Simulation summary

Calculations on the HfSe2/In2S3 heterobilayer with polar α-In2Se3-type In2S3 (1×1 HfSe2 overlayer on the sixfold side of a 1×1 polar layer strained to match it, polarization directed away from the overlayer) with r²SCAN+rVV10 (remark: not checked against measurements) yield an interlayer binding energy of 17.17 meV/Å², an interlayer spacing between the facing atomic planes of 3.060 Å and an electron transfer from the polar layer to HfSe2 of -2.07 ×10¹² cm⁻².
Calculations on a parallel-oriented MoS2 bilayer during a lateral shift of its top layer from AbA BcB to AbA CaC stacking (anion sites in capitals, lowest plane first, at a biaxial strain of +2%) with LDA (remark: not checked against measurements; the LDA lacks long-range dispersion) yield an interlayer binding energy of 13.20 meV/Å².
With r²SCAN+rVV10, we obtain for 3-layer WS2 with AbA CaC AbA stacking (stacking order: bottom → top, anions: uppercase) (remark: not checked against measurements) an interlayer binding energy (per interface) of 22.01 meV/Å².
Calculations on a 3-layer stack of H-MoTe2 in AbA CaC AcA stacking (stacking order: bottom → top, anions: uppercase) with LDA (remark: not checked against measurements; the LDA lacks long-range dispersion) yield an interlayer binding energy (per interface) of 14.60 meV/Å².
With rev-vdW-DF2, we obtain for an antiparallel-stacked ZrSe2 bilayer (interlayer sliding, AbC AcB → AbC BaC) (stacking order: bottom → top, anions: uppercase) (remark: not checked against measurements; sensitive to the choice of valence shells) an interlayer binding energy of 18.93 meV/Å², a sliding barrier of 13.12 meV per unit cell, a sliding barrier per area of 1.067 meV/Å² and a peak interlayer shear stress of 247 MPa.
Calculations on a 5-layer stack of InSe in AbbA BccB AbbA BccB AbbA stacking (stacking order: bottom → top, anions: uppercase) with LDA (remark: not checked against measurements; the LDA lacks long-range dispersion) yield an interlayer binding energy (per interface) of 10.19 meV/Å².
Calculations on a parallel bilayer of boron phosphide on WS2 sliding from AbA Bc to AbA Ca stacking (bottom-up stacking notation, uppercase anions, strained into a commensurate 1×1 cell) with LDA (remark: not checked against measurements; the LDA lacks long-range dispersion) yield an interlayer binding energy (in AbA Bc stacking) of 13.23 meV/Å².
Calculations on the SnS2-on-GaSe bilayer (parallel, AbbA BcA → AbbA CaB sliding) (bottom-up stacking notation, uppercase anions, strained into a commensurate 1×1 cell) with rev-vdW-DF2 (remark: not checked against measurements; sensitive to the choice of valence shells) yield an interlayer binding energy (in AbbA BcA stacking) of 16.64 meV/Å², a sliding barrier (out of AbbA BcA stacking) of 19.96 meV per unit cell, a sliding barrier per area (out of AbbA BcA stacking) of 1.657 meV/Å², a sliding barrier (out of AbbA CaB stacking) of 12.80 meV per unit cell and a peak interlayer shear stress (out of AbbA BcA stacking) of 355 MPa.
Calculations on a bilayer of α-In2Se3 (fourfold side up) on α-In2Se3 (fourfold side down) sliding from AbBcA BaCcB to AbBcA CbAaC stacking (at +1% biaxial strain, sites lettered from the bottom, anions in capitals) with LDA (remark: not checked against measurements; the LDA lacks long-range dispersion) yield an interlayer binding energy of 11.83 meV/Å².
With rev-vdW-DF2, we obtain for an antiparallel bilayer of MoSe2 sliding from AbA BaB to AbA CbC stacking (stacking order: bottom → top, anions: uppercase) (remark: not checked against measurements; sensitive to the choice of valence shells) an interlayer binding energy (in AbA BaB stacking) of 22.88 meV/Å², a sliding barrier (out of AbA BaB stacking) of 28.05 meV per unit cell, a sliding barrier per area (out of AbA BaB stacking) of 2.986 meV/Å², a sliding barrier (out of AbA CbC stacking) of 4.69 meV per unit cell and a peak interlayer shear stress (out of AbA BaB stacking) of 625 MPa.
Calculations on a 3-layer stack of GaSe in AbbA BccB AbbA stacking (stacking order: bottom → top, anions: uppercase) with LDA (remark: not checked against measurements; the LDA lacks long-range dispersion) yield an interlayer binding energy (per interface) of 8.90 meV/Å².
Calculations on an antiparallel-stacked HfS2 bilayer (interlayer sliding, AbC AcB → AbC BaC) (anion sites in capitals, lowest plane first, at a biaxial strain of +2%) with rev-vdW-DF2 (remark: not checked against measurements; sensitive to the choice of valence shells) yield an interlayer binding energy of 17.03 meV/Å², a sliding barrier of 12.27 meV per unit cell, a sliding barrier per area of 1.041 meV/Å² and a peak interlayer shear stress of 245 MPa.